Computed values

compound, symmetry, theory, volume [Å³ per atom]
LiB₄N₄, P6̄m2, DFT (PBE), 8.8